Simulation summary

At the r2SCAN on HSE06 geometries level, the Cd<sub>Mg</sub> defect in periclase (MgO) (charge +1, spin 1/2, about D2h symmetry, nucleus: O with 5 Mg at 2.12 to 2.16 Å and 1 Cd at 2.14 Å, with the most spin, mean of 2 alike) shows a quadrupole coupling eQVzz/h of ¹⁷O of -5.05 MHz and a net spin on the atom (in its Voronoi cell) of 0.195 electrons.
At the r2SCAN on HSE06 geometries level, O<sub>i</sub>–Zr<sub>Hf</sub> in ferroelectric orthorhombic HfO<sub>2</sub> (charge +1, spin 1/2, about C1 symmetry, nucleus: O with 2 Hf at 2.06 to 2.10 Å and 1 Zr at 2.18 Å, 3.4 Å from the atom with the most spin) (remark: this charge is never the stable one; the electron may be partly the host's own) shows a quadrupole coupling eQVzz/h of ¹⁷O of 1.67 MHz and a net spin on the atom (in its Voronoi cell) of 0.029 electrons.
According to PBEsol on HSE06 geometries, Bi on Al's site in α-Al2O3 (R-3c) (charge +1, spin 1/2, about C3 symmetry, nucleus: O with 3 Al at 1.84 to 1.98 Å and 1 Bi at 2.08 Å, 2.08 Å from the atom with the most spin, mean of 3 alike) (remark: the sign means little, as η is near 1) has a quadrupole coupling eQVzz/h of ¹⁷O of 2.51 MHz.
According to r2SCAN on HSE06 geometries, the Au<sub>Ga</sub> defect in β-Ga<sub>2</sub>O<sub>3</sub> (charge +1, spin 1/2, on the Ga site with 6 O at a mean 2.00 Å, about C1 symmetry, nucleus: O with 3 Ga at 1.87 to 2.05 Å and 1 Au at 2.25 Å, 2.25 Å from the atom with the most spin) has a quadrupole coupling eQVzz/h of ¹⁷O of -1.90 MHz and a net spin on the atom (in its Voronoi cell) of 0.195 electrons.
According to r2SCAN on HSE06 geometries, Sr<sub>Hf</sub>–C<sub>O</sub> in HfZrO<sub>4</sub> (Pc, monoclinic) (polar orthorhombic phase, Hf and Zr in alternate (001) planes, charge -1, spin 1/2, on the O site with 2 Hf and 1 Zr at a mean 2.11 Å, about C1 symmetry, nucleus: O with 2 Hf at 2.16 to 2.46 Å and 2 Zr at 2.18 to 2.19 Å, 2.65 Å from the atom with the most spin) has a quadrupole coupling eQVzz/h of ¹⁷O of 1.17 MHz and a net spin on the atom (in its Voronoi cell) of 0.030 electrons.
At the HSE06 level, Si on Hf's site next to a vacancy of O in HfSiO4 (I41/amd) (charge +1, spin 1/2, about Cs symmetry, nucleus: O with 1 Si at 1.63 Å and 2 Hf at 2.09 to 2.31 Å, 3.27 Å from the atom with the most spin, mean of 2 alike) (remark: this charge is never the stable one; the sign means little, as η is near 1) shows a quadrupole coupling eQVzz/h of ¹⁷O of -2.93 MHz and a field-gradient asymmetry η of 0.92.
At the r2SCAN on HSE06 geometries level, H<sub>i</sub>–Ca<sub>Zr</sub> in m-ZrO<sub>2</sub> (charge 0, spin 1/2, about C1 symmetry, nucleus: O with 3 Zr at 2.11 to 2.17 Å and 1 O at 2.30 Å, 2.3 Å from the atom with the most spin) (remark: this charge is never the stable one) shows a quadrupole coupling eQVzz/h of ¹⁷O of -5.17 MHz and a net spin on the atom (in its Voronoi cell) of 0.329 electrons.
According to r2SCAN on HSE06 geometries, La on Zr's site next to interstitial H in ZrSiO4 (I41/amd) (charge -1, spin 1/2, about C1 symmetry, nucleus: O with 1 Si at 1.61 Å and 2 Zr at 2.18 to 2.21 Å, 2.21 Å from the atom with the most spin) (remark: this charge is never the stable one) has a quadrupole coupling eQVzz/h of ¹⁷O of -2.52 MHz and a net spin on the atom (in its Voronoi cell) of 0.042 electrons.
According to DD-PBE0 on HSE06 geometries, V<sub>Ga</sub>–W<sub>In</sub> in InGaZnO<sub>4</sub> (P2/m, monoclinic) (Ga and Zn ordered in rows, charge -1, spin 1/2, on the In site with 6 O at a mean 2.19 Å, about C1 symmetry, nucleus: O with 1 W at 2.00 Å, 1 Ga at 2.09 Å and 2 In at 2.27 to 2.31 Å, 2.0 Å from the atom with the most spin) (remark: sensitive to the k-mesh; the sign means little, as η is near 1) has a quadrupole coupling eQVzz/h of ¹⁷O of 1.39 MHz.
According to r2SCAN on HSE06 geometries, vanadium incorporated on the La sublattice in hexagonal La<sub>2</sub>O<sub>3</sub> (P-3m1, trigonal) (charge +1, spin 1/2, about Cs symmetry, nucleus: O with 1 V at 1.86 Å and 3 La at 2.56 to 2.62 Å, 1.86 Å from the atom with the most spin) has a quadrupole coupling eQVzz/h of ¹⁷O of -1.65 MHz and a net spin on the atom (in its Voronoi cell) of 0.046 electrons.
According to r2SCAN on HSE06 geometries, the Y<sub>Ti</sub> defect in rutile (TiO<sub>2</sub>) (charge 0, spin 1/2, about C1 symmetry, nucleus: O with 3 Ti at 2.11 to 2.17 Å, with the most spin) has a quadrupole coupling eQVzz/h of ¹⁷O of -12.2 MHz and a net spin on the atom (in its Voronoi cell) of 0.792 electrons.
At the r2SCAN on HSE06 geometries level, the Bi<sub>Y</sub> defect in cubic Y<sub>2</sub>O<sub>3</sub> (Ia-3, cubic) (charge +1, spin 1/2, on the Y site with 6 O at a mean 2.28 Å, about S6 symmetry, nucleus: O with 1 Bi at 2.26 Å and 3 Y at 2.29 to 2.37 Å, 2.26 Å from the atom with the most spin, mean of 6 alike) (remark: this charge is never the stable one) shows a quadrupole coupling eQVzz/h of ¹⁷O of -4.17 MHz and a net spin on the atom (in its Voronoi cell) of 0.121 electrons.